crystal & symmetry & method & result \\
\hline
Zn2PaBr8 & #12 & r²SCAN+rVV10 & band centre from the valence band top (filled shells, Br 4p) -3.49 eV \\
Sr2NiIr3Ge4 & #115 & DFT-r2SCAN & states at the Fermi level per eV per atom of its element (Sr 4d) 0.42; states at the Fermi level per eV per atom of its element (Ni 3d) 0.72; states at the Fermi level per eV per atom of its element (Ir 5d) 0.60; states at the Fermi level per eV per atom of its element (Ge 4s) 0.047; states at the Fermi level per eV per atom of its element (Ge 4p) 0.41 \\
NaTl4Br5 & Immm & r²SCAN+rVV10 & field gradient Vzz (Na) 0.63 ×10²¹ V/m²; field gradient's asymmetry (Na) 0.54; quadrupole coupling size (Na) 1.58 MHz; highest NQR line (Na) 0.828 MHz \\
SrRhGa4Ge2 & #123 & DFT-r2SCAN & unscreened plasma energy of free electrons 4.37 eV; least unscreened plasma energy over polarisations 3.76 eV; lowest plasmon 14.38 eV; plasmonic quality −ε1/ε2 at 633 nm 0.05; sunlight absorbed by an opaque piece 40 %; daylight through a 10 nm film 21 % \\
BaCaPd2In2 & P-3m1 & DFT-r2SCAN & reflectance (450 nm) 46 %; reflectance (550 nm) 58 %; reflectance (633 nm) 65 %; reflectance (650 nm) 66 % \\
RbFeCl3 & #15 & r²SCAN+U & elastic constant (C44) 0.7 GPa; elastic constant (C55) 1.8 GPa; elastic constant (C66) 5.6 GPa; elastic constant (C15) 0.1 GPa; elastic constant (C25) 0.8 GPa; elastic constant (C35) 3.6 GPa \\
Rh4Zn & I4/m & DFT-r2SCAN & resistivity times mean free path along worst axis 14.2 ×10⁻¹⁶ Ω m² \\
SrEu(CN2)I2 & #8 & DFT-r2SCAN & site moments (Eu) 6.79 μB \\
CCl3F & Pbca & DFT-HSE06 & theoretical band gap 6.33 eV \\
PbCm2Si2S8 & #9 & DFT-r2SCAN & field gradient Vzz (Pb) 18.9 ×10²¹ V/m²; field gradient's asymmetry (Pb) 0.45 \\
Sc8AlC4 & #87 & DFT-r2SCAN & formation energy -0.54 eV per atom \\
CrV3O8 & #8 & r²SCAN+U & volume 11.3 Å³ per atom \\
CuZn5Ga & #15 & DFT-r2SCAN & volume 15.1 Å³ per atom \\
dipotassium oxalate & #55 & DFT-r2SCAN & distance to the next valence band 0.11 eV \\
C6H4CrErNO6 & #19 & r²SCAN+rVV10 & distance to the next valence band 0.00 eV \\
C14H20ClIrN2S & #2 & r²SCAN+rVV10 & energy above hull 171 meV/atom; cohesive energy 4.62 eV/atom; density 2.23 g/cm³; formation energy with spin-orbit coupling -0.103 eV/atom \\
ScRuSbO6 & #102 & DFT-r2SCAN & shear modulus 100 GPa; Young's modulus 261 GPa; Poisson ratio 0.30; density 5.86 g/cm³; hydrostatic bulk modulus 215 GPa; universal anisotropy index 1.5 \\
La5Rh2Pt2 & #64 & DFT-r2SCAN & interband ε2 (3 eV) 14; interband ε2 (5 eV) 7.6 \\
Zr4Co3In16 & #123 & DFT-r2SCAN & mean Bader charge (Zr) 1.21 e; mean Bader charge (Co) -0.49 e; mean Bader charge (In) -0.21 e \\
C10H18N2S2 & C2/c & r²SCAN+rVV10 & electrons per atom (filled shells, C 2p) 2.8; band centre from the valence band top (filled shells, C 2p) -5.59 eV; electrons per atom (filled shells, H 1s) 0.7; band centre from the valence band top (filled shells, H 1s) -5.50 eV; electrons per atom (filled shells, N 2p) 3.1; band centre from the valence band top (filled shells, N 2p) -5.88 eV \\
La2ScHfPt2 & #72 & DFT-r2SCAN & resistivity times mean free path along worst axis 17.4 ×10⁻¹⁶ Ω m² \\
ScZn2In & P4/mmm & DFT-r2SCAN & permittivity at 633 nm (ε1) -1.1; permittivity at 633 nm (ε2) 18 \\
Ba2(CN2)F2 & #164 & DFT-r2SCAN & theoretical least direct gap 3.94 eV \\
manganoquadratite (AgMnAsS3) & - & DFT-r2SCAN & hole mass (in the ab plane) 0.82 m_e; hole mass (along c) 7.3 m_e \\